[hybrid DFT (HSE06)] K2CdSnS4 (I-42m), (001) surface, 16.8 Å film: mean nearest-neighbor separation = 2.617 Å, film thickness (nucleus to nucleus) = 16.38 Å, closest atom–atom distance = 2.365 Å
[DFT-PBEsol] orthorhombic Zr₂VCN₂ (Imm2), (010) facet, 4.5 Å film: γ_surf = 1.5 J/m^2
[TM] Pd4CuAgSn8 (C2/m): computed bandgap energy = 0.0 eV
[r2SCAN+SOC] Ta3Nb4 (I4/mmm), W substituting for Ta (site 1 of 2), 1 in 15 (remark: doubtful: it includes the strain energy of another functional's geometry): substitution energy E_sub = 0.0 eV
[DFT (r2SCAN)] monoclinic ScAg₈Zn₂ (C2/m), (110) facet, 11.9 Å film: work function = 4.1 eV
[hybrid DFT (HSE06)] tetragonal MnZn₃Te₄ (P-42m), point defect Ga_Zn (site 2 of 2), 1 in 12 (remark: doubtful): total spin moment ms of the cell = 0.500 Bohr magnetons, largest atomic spin magnetic moment = 4.419 Bohr magnetons
[optB88-vdW] hexagonal Mg₂LaZn₃ (P6/mmm), point defect Cu_Mg, 1 in 12 (remark: doubtful: it includes the strain energy of another functional's geometry): substitution energy E_sub = -0.1 eV
[DFT-PBEsol] tetragonal ScVAu₄ (P4/mmm): E_f = -0.4 eV/atom